Simulation summary

## bare α-Al2O3(0001), Cl atom (bonded to Al of the surface) of the adsorbed product of the step BCl3 → BCl2* + Cl*, coverage 0.73 per nm²
r²SCAN+rVV10 results
remark: the product may have lower forms
bond length Cl-Al (to the surface): 2.15 Å
height above the adsorbate-free surface's top heavy atom: 2.6 Å

## alpha-quartz silica (No. 154), hafnium–zirconium defect pair (Hf$_\text{Si}$–Zr$_\text{Si}$), charge -1, spin 1/2, about C1 symmetry, nucleus: Hf with 4 O at 1.92 to 1.95 Å, part of the defect, 3.06 Å from the atom with the most spin
r²SCAN on HSE06 geometries results
remark: a lower, rearranged state exists
net spin on the atom (in its Voronoi cell): 0.217 electrons

## monoclinic ZrO2 (P21/c), Os on Zr's site, charge +3, spin 1/2, about C1 symmetry, nucleus: Os with 7 O at 1.82 to 2.20 Å, part of the defect and with the most spin
PBEsol on HSE06 geometries results
remark: transition-metal guests' couplings missed their lab check; the orbital term is left out, and may be large; the isotropic part lacks core polarization
axial ¹⁸⁹Os hyperfine coupling b (A∥ = a + 2b): 72.6 MHz

## bare Co(0001) slab, B atom (in BH2; bonded to 2 H, and to 3 Co of the surface) of the adsorbed product of the step BH3 → BH2* + H*, adsorbed at an areal density of 1.19/nm²
RPBE ΔSCF on r²SCAN+rVV10 geometries results
remark: its lab check passed, but had no case like this; the product may have lower forms
core-level B 1s binding energy (from the Fermi level, calibrated to one measured line): 188.47 eV

## baddeleyite-type hafnia, lanthanum–copper defect pair (La$_\text{Hf}$–Cu$_\text{i}$), net magnetization 1 μB (q = -1), 0 μB (q = -2)
DD-r²SCAN results
remark: one charge is never the lowest (negative U); such barriers missed their lab check, and real ones can be far lower
Marcus capture barrier (electron capture at charge -1): 0.01 eV

## the gas-phase dissociative ionization e⁻ + TaCl4(OMe) → TaCl4⁺ + OCH3 + 2 e⁻
CCSD(T)//ωB97X-D3(BJ) results
remark: not checked against measurements
thermochemical threshold energy at 0 K: 11.31 eV

## adsorbate-free Mo(110), one impact of a neutral 50 eV Ar atom, perpendicular incidence, nominal impact point 0.1 Å from the midpoint of the top layer's widest interatomic gap, incidence axis 1.56 and 1.72 Å from Mo atoms in that layer, T$_s$ = 0 K, depth zero at the host's topmost atom and increasing into the bulk
r²SCAN molecular dynamics results
remark: one trajectory, not a mean
depth of the projectile (at 27.9 fs): -0.05 Å
depth of the projectile (at 34.1 fs): 0.59 Å
depth of the projectile (at 38.5 fs): 0.89 Å
depth of the projectile (at 66.8 fs): 0.31 Å
depth of the projectile (at 123.9 fs): -1.40 Å
depth of the projectile (at 158.3 fs): -2.59 Å

## a-GaZnO (Ga:Zn = 2:1), O atom (of a hydroxyl; neighbours Ga at 1.84 Å (which has 4 O), Ga at 1.93 Å (5 O); H at 1.008 Å; 1.01 Å from the defect) at interstitial H (charge +1; as a hydroxyl; nearest metals Ga at 2.3 Å, Ga at 2.5 Å, Ga at 2.5 Å, Ga at 2.7 Å and Zn at 2.8 Å), 1 eV line broadening, absolute energy scale set by the measured peak of ZnO
r²SCAN with a full core hole results
remark: such values missed their lab check; a learned potential made the glass; includes a lasting rearrangement of the glass
onset of the O K-edge absorption (where the cross-section reaches 0.25 Mb): 534.12 eV
centroid of the O K-edge absorption (over 528 to 548 eV): 540.18 eV
peak energy of the O K-edge absorption (1st of 2 peaks): 536.2 eV
peak energy of the O K-edge absorption (2nd of 2 peaks): 538.6 eV

## In-Ga-Zn oxide (amorphous, 4:1:1 metal atomic ratio), O atom (bonded to 1 In, 1 Ga and 1 Zn; 3.51 Å from the defect) at interstitial H (charge -1; as a hydroxyl; nearest metals Ga at 2.4 Å, In at 2.7 Å, In at 2.7 Å, In at 2.9 Å and In at 3.1 Å)
DFT (r2SCAN) results
remark: not checked against measurements; a learned potential made the glass; metals trap two of the electrons, and in HSE06 such forms are almost never as stable as charge +1; includes a lasting rearrangement of the glass; without the cell's charged background, about 0.2 eV higher per unit of positive charge; with the core hole its sign may differ
initial-state O 1s binding-energy shift (relative to its element's mean in the defect-free film): 0.53 eV
initial-state O 1s binding-energy shift (relative to the same atom without the defect): 0.30 eV

## H loss from SiH$_4$* to give SiH$_3$* and H* on the Si-terminated (112) facet of tetragonal-phase MoSi$_2$ already carrying 9.7 F adatoms per nm², lateral cell area: 1.24 nm²
harmonic transition-state theory on rev-vdW-DF2 results
remark: this method missed its lab check on clean surfaces' barriers; the barrier may be too high, as the path starts above the reactants' lowest state; the surface itself rearranges; the layer rearranges into a higher form than its reference, and a lower one may exist; may include a further rebuilding of the surface
log10 of the reaction probability per collision from the gas (300 °C, if the layer doesn't block it): -9.0

## reaction Al(EtCp)Cl2* → Al(EtCp)Cl* + Cl* on Al-terminated NiAl(100)
harmonic transition-state theory on r²SCAN+rVV10//rev-vdW-DF2 results
remark: the same calculation in rev-vdW-DF2 missed its lab check on barriers
log10 of the reaction probability per collision from the gas (300 °C): 0.0

## titanium (Ti) (No. 194), freestanding 1.16-nm-thick (0001)-oriented thin film, thickness of 5 atomic planes
DFT (r2SCAN) results
remark: this method missed its lab check on elements' work functions; magnetic here, unlike the bulk, perhaps spuriously
work function: 4.02 eV

## S$_3$SeZn$_4$ (No. 215), barium substitutional on zinc, alloy with ordered site occupancies, growth conditions best suited to forming the defect, μ_Ba − μ_Ba(elemental) = -4.69 eV, μ_Zn − μ_Zn(elemental) = -1.62 eV
r²SCAN with HSE06 band edges + a polaron self-interaction correction results
remark: not converged with the cell's size; not checked against measurements
formation energy with Fermi level at valence band top (charge +1): 2.28 eV

## CH$_4$(a) → CH$_3$(a) + H(a) on Ti$_5$Si$_3$(0001)-Si/Ti
rev-vdW-DF2 results
remark: this method missed its lab check; the program warned about an electronic state
activation barrier from the adsorbed reactant: 0.42 eV
energy of the transition state relative to the gas-phase reactant: 0.19 eV

## oxidation of the Ge–Ge bond in the germanium cluster model Ge(OH)F$_2$–GeH$_3$ by peracetic acid in aqueous solution, 3 more waters included explicitly, 1 mol dm⁻³ etchant, oxidation proceeds stepwise
ωB97M-V/SMD//B3LYP-D4 results
remark: this method missed its lab check
Gibbs energy of the reactant complex relative to the separated reactants (25 °C): 24.5 kJ/mol
Gibbs energy of the first intermediate relative to the separated reactants (with the bond broken and nothing in its place, 25 °C): 35.0 kJ/mol
Gibbs energy of the second intermediate relative to the separated reactants (with the bond broken and nothing in its place, 25 °C): 36.0 kJ/mol
Gibbs energy of the third transition state relative to the separated reactants (Ge-O forms, O-O breaks and 2 H transfers, 25 °C): 94.5 kJ/mol
Gibbs energy of the product complex relative to the separated reactants (25 °C): -337.5 kJ/mol

## 6-layer MoS$_2$ multilayer stacked AbA BcB CaC AbA CaC BcB from the bottom up, bottom-up stacking notation, uppercase anions
optB86b-vdW results
remark: not checked against measurements; this method probably binds layers somewhat too strongly
interlayer binding energy (per interface): 25.24 meV/Å²